Simulation summary

| Formula | Space group | System | Method | Remark | Result |
|---|---|---|---|---|---|
| hydroxylated bixbyite Y2O3(111), with 3.1 bridging OH per nm² | - | O atom (in C2H3O2; bonded to C, and to 2 Y of the surface) of reacted acetic acid (split into C2H3O2 (on Y) and H (on O)), coverage 0.52 per nm² | r2SCAN ΔSCF on r2SCAN+rVV10 geometries | its lab check passed, but had no case like this; other products may be lower | O 1s core-level binding energy (CLBE, from the surface's pre-adsorption vacuum level, aligned to one measured peak) 535.88 eV; O 1s BE shift from the substrate signal 2.99 eV; O 1s core-level shift excluding final-state screening, relative to the same line of the substrate 1.78 eV; final-state relaxation term in BE(O 1s) − BE(substrate O 1s) 1.21 eV |
| surface reaction MoO₂Br₂_ads → MoO₂Br_ads + Br_ads on Mo(110) with 14.3 × 10¹⁴ cm⁻² of preadsorbed Zn | - | 1.12 nm² cell | harmonic transition-state theory on optB88-vdW//rev-vdW-DF2 | the same calculation in rev-vdW-DF2 missed its lab check on clean surfaces' barriers; may be too fast, as any rise to the separated fragments isn't counted | log10 of the rate constant of the forward reaction in s⁻¹ at 200 °C 12.3; log10 of the rate constant of the forward reaction in s⁻¹ at 300 °C 12.3; log10 of the rate constant of the forward reaction in s⁻¹ at 400 °C 12.4 |
| α-Ga₂O₃ (R-3c) containing 2.6×10²¹ cm⁻³ substitutional Sb on Ga sites (6.25% site fraction) | - | periodic array of neutral dopants, at the undoped r2SCAN lattice, no spin-orbit coupling | TASK on r2SCAN geometries | not checked against measurements; the conduction band edge is ill-defined | doping-induced energy shift of the bottom level of the split CB edge manifold -2.020 eV; fraction of conduction-band-edge spectral weight in the lowest of the split levels 36 %; shift with doping of the next-to-lowest level of the split conduction band minimum (CBM) 0.616 eV; spectral weight carried by the second-lowest level arising from the conduction-band-edge splitting 63 % |
| rhombohedral GaInZnO₄ | R3m, No. 160 | Ca_Zn, ordered model, neutral, 1e20 defects/cm³ | r2SCAN + T-matrix and Boltzmann transport | this method missed its lab check; the real, disordered material conducts heat much less well | avg. phonon-defect scattering rate (ΔIFC only, f = 0.5 THz) 0.040 ns⁻¹; avg. phonon-defect scattering rate (ΔIFC only, f = 1 THz) 0.67 ns⁻¹; avg. phonon-defect scattering rate (ΔIFC only, f = 1.5 THz) 6.2 ns⁻¹ |
| amorphous gallium-zinc oxide (1:1 Ga:Zn) | - | Ga atom (bonded to 4 O; 3.39 Å from the defect) at an O vacancy (charge 0; the missing O was bonded to 2 Ga and 1 Zn; nearest metals Zn at 1.4 Å, Ga at 1.7 Å, Ga at 3.0 Å, Ga at 3.1 Å and Ga at 3.4 Å) | r²SCAN | such values missed their lab check; a learned potential made the glass; the sign means little, as η is near 1 | ⁷¹Ga quadrupolar coupling constant C_Q -18.4 MHz; asymmetry parameter η of the electric field gradient tensor 1 |
| cubic BN | F4̄3m, No. 216 | C_B-C_B, charge +1, spin 1/2, about Cs symmetry, nucleus: B with 4 N at 1.55 to 1.57 Å, 2.34 Å from the atom with the most spin | r2SCAN on HSE06 geometries | in a test radical the isotropic part was over 25% off the all-electron value | isotropic ¹¹B hyperfine coupling constant 24.4 MHz; b(¹¹B) (A∥ = a + 2b) 1.82 MHz |
| reaction Ni(CH2CHCH2)2(g) + 3 [Al(CH3)2Cl]2(g) → NiAl(s) + 2 Al(CH2CHCH2)(CH3)2(g) + 3 Al(CH3)Cl2(g) + 5 CH3(g) | - | - | ωB97M-V with measured sublimation enthalpies and rev-vdW-DF2's formation energy of the solid | this method missed its lab check | reaction enthalpy ΔH at T = 298 K 10.59 eV |
| transition state of the gas-phase abstraction Rh(EtCp)(cod) + CH3 → Rh(cyclo[CH2CH2CHCHCH2CHCHCH])(EtCp) + CH4 | - | doublet path; cod: 1,5-cyclooctadiene | ωB97X-D3(BJ) | - | length of the C-H bond being cleaved 1.28 Å; Mayer bond index of the breaking C···H bond 0.56; bond-forming C···H distance 1.44 Å; Mayer bond order of the incipient C···H bond 0.48 |
| non-crystalline In–Ga–Zn oxide with [In]:[Ga]:[Zn] = 1:1:4 | - | O atom (bonded to 1 Ga and 2 Zn; 3.08 Å from the defect) at interstitial H (charge +1; as a hydroxyl; nearest metals Zn at 2.4 Å, Zn at 2.5 Å, Zn at 2.5 Å, Zn at 2.7 Å and In at 3.2 Å) | LAK on r2SCAN geometries | such values missed their lab check; a learned potential made the glass | NQCC C_Q for ¹⁷O 3.83 MHz |
| the reaction SiH3N(CH3)2* → SiH2N(CH3)2* + H* on Sc/Si-terminated ScSi(010) (axes c < a < b) | - | - | optB88-vdW//rev-vdW-DF2 | the same calculation in rev-vdW-DF2 missed its lab check; no saddle, as the path falls straight to the products | ΔE_max of the proposed path vs. adsorbed reactant 0.02 eV; top of the proposed energy profile, with the gas-phase reactant as the zero of energy -1.71 eV |
| amorphous SrTiO3 | - | reaction Ti-O + HF → Ti-F + H-O of one molecule with one Ti-O bond, at one 1.78 Å bond picked as typical, with the attacked Ti bonded to 4 O, and the leaving O to 1 Ti and 3 Sr at angles of 99°, 108° and 133° to the bond, in the product | r2SCAN+rVV10 | a learned potential made the glass; other bonds change too; the molecule splits at another bond first; the attacked bond doesn't fully break | distance between the attacked Ti and the leaving O 1.95 Å; Ti–F_mol distance at the attacked Ti 2.26 Å; separation between the incoming molecule's F and the transferred H 3.53 Å; distance d(O–H) between the leaving and transferred atoms 1.04 Å |
| clean Ge(100)-p(2×2) surface with asymmetric dimers | - | Cl atom (bonded to Al; one of 2 alike) of intact adsorbed AlCl3, coverage 0.78 per nm² | HSE06 ΔSCF on r2SCAN+rVV10 geometries | its lab check passed, but had no case like this | Cl 2p3/2 core-level binding energy (CLBE, from the surface's pre-adsorption vacuum level, aligned to one measured peak) 203.55 eV |
| wurtzite GaN | P6₃mc, No. 186 | Si_Ga-Cd_Ga, charge 0, C1 symmetry, local vibrational mode: the 2nd highest of 10 found about its light atoms, mainly a stretch of N-Si | r²SCAN | the defect has a further local mode, which wasn't calculated; may lie within the host's longitudinal optical band | normalized kinetic energy distribution (KED) weight in the mode for a neighboring N atom 1.78 Å away from the defect's Si 0.60; KE(defect Si)/KE(mode) 0.18 |
| bare Ni(111) | - | surface Ni atom (bonded to H and 9 Ni, and to S of the adsorbate; 0.1 Å above the adsorbate-free surface's top heavy atom) beside reacted EtSH (split into C2H5S (on Ni) and H (on Ni)), coverage 1.20 per nm² | r2SCAN ΔSCF on r2SCAN+rVV10 geometries | its lab check passed, but had no case like this; its calibration, in a metal, may not carry over; other products may be lower; about the mean of a spin-split line | BE(Ni 2p3/2) relative to the Fermi edge with single-line experimental calibration 852.39 eV |
| monoclinic ZrO₂ | - | Pd_Zr, charge +2, spin 1, about C1 symmetry, nucleus: O with 1 Pd at 1.99 Å and 2 Zr at 2.33 to 2.45 Å, with the most spin | HSE | a lower, rearranged state exists | Fermi contact hyperfine coupling a_iso of ¹⁷O -31.3 MHz; ¹⁷O anisotropic HFCC A_aniso (A∥ = A_iso + 2A_aniso) -62.1 MHz; ¹⁷O quadrupolar coupling constant CQ -12.0 MHz; ηQ 0.79; spin density integrated over the atom's Voronoi cell 0.887 electrons; s contribution to the site's PAW-sphere spin magnetisation 0.014 electrons |
| monoclinic Al₇BN₈ | Cm, No. 8 | Ce_Al, an ordered alloy, on the 4b site with 4 N neighbours at a mean 1.90 Å | G₀W₀@r2SCAN + r2SCAN relaxation energies | less sure for a partly filled d or f shell; the host's gap may be too narrow; not converged with the cell's size; not checked against measurements | (2+/1+) defect level above the top of the valence band 0.67 eV |
| non-crystalline In–Ga–Zn oxide with [In]:[Ga]:[Zn] = 5:1:6 | - | Zn atom (bonded to 4 O; 3.85 Å from the defect) at interstitial H (charge -1; as a hydroxyl; nearest metals Zn at 2.3 Å, Zn at 2.4 Å, Zn at 2.5 Å, In at 2.9 Å and Zn at 2.9 Å) | HSE06 on r2SCAN geometries | such values missed their lab check; a learned potential made the glass; it may ionize in a larger cell; metals trap two of the electrons, and in HSE06 such forms are almost never as stable as charge +1; includes a lasting rearrangement of the glass | ⁶⁷Zn quadrupole coupling constant (C_Q) 20.8 MHz |
| the reaction Al(N(CH3)2)F2* → Al(N(CH3)2)F* + F* on Al-terminated D023-ZrAl3(110) | - | - | harmonic transition-state theory on optB88-vdW//rev-vdW-DF2 | the same calculation in rev-vdW-DF2 missed its lab check on barriers | log10 of the rate constant of the forward reaction in s⁻¹ at 200 °C 8.1; log10 of the rate constant of the forward reaction in s⁻¹ at 300 °C 9.0; log10 of the rate constant of the forward reaction in s⁻¹ at 400 °C 9.7; log10 of the reverse rate constant in s⁻¹ at 300 °C, per site at unit coverages 11.1; log10 of the probability of reaction per surface impingement from the gas at 300 °C 0.0 |
| cation-codoped polar orthorhombic HfO₂ containing La (3.12% of cation sites) and P (3.12% of cation sites) | - | stress-free, one quasi-random Hf30LaPO64 cell, single domain, axis 1 the long one and 3 along the polarization as counted from fluorite | DFT-LDA | not checked against measurements | d33 -2.2 pm/V; d31 -2.2 pm/V; d32 -1.6 pm/V; d15 -0.9 pm/V; d24 8.5 pm/V; thin-film piezoelectric coefficient d33,f along c, substrate-clamped -3.56 pm/V |
| cubic Rh | Fm3̄m, No. 225 | (111) cleavage through a layer of substitutional Sc on Rh sites, 4.0 Sc per nm² or 1 per 4 primitive cells of the plane, neutral cell, cut between atomic planes 2.19 Å apart | RPBE on rescaled r2SCAN geometries | the same calculation in r2SCAN missed its lab check; may be of another magnetic state | change in relaxed work of separation per Sc atom (bulk-to-surface segregation energy, negative if embrittling) -0.17 eV; relative shift of the relaxed separation work from the pure-crystal value -2.9 % |
| α-cristobalite SiO₂(101) surface with 4.9 single silanol groups per nm² | - | band of the O-H stretch of hydrogen-bonded OH bonded to Si (the 2nd highest in wavenumber of 3 such; one mode per cell) at the reacting site after the step O-H* + Si(nPr)(OMe)3 → O-Si(OMe)3* + C3H8, 1.6 nm² cell | GGA-PBEsol | such values missed their lab check in r2SCAN+rVV10; the product may have lower forms | band position (harmonic approximation) 3340 cm-1 |
| an extra Sn atom in hydrogenated amorphous silicon carbonitride (SiCN:H) with 21% H | - | charge +4, mean over cells' lowest sites | r²SCAN | this method missed its lab check; the glass is a bond-switching model; charge or spin leaves the guest in some cells; the guest binds to a flaw of the glass in some cells | separation of the tin atom from its closest neighbor 2.09 Å |
| hydroxylated monoclinic HfO2(-111), with 2.3 terminal OH and 2.3 bridging OH per nm² | - | band of the O-H stretch of weakly hydrogen-bonded OH bonded to two Hf (one mode per cell) at the reacting site after the step O-H* + SiH3(NSi2H6) → O-SiH3* + disilazane, 1.3 nm² cell | rev-vdW-DF2 | not checked against measurements; the product may have lower forms | infrared intensity I⊥ (per cell, field perpendicular to the surface plane) 14 km/mol |
| clean MgO(100) | - | C atom (bonded to 3 H and C; one of 8 alike) of intact adsorbed Ti(OiPr)4, coverage 0.57 per nm² | HSE06 ΔSCF on r2SCAN+rVV10 geometries | not checked against measurements | core-level C 1s binding-energy shift (relative to C bonded to 3 H and C in gaseous Ti(OiPr)4) -0.74 eV |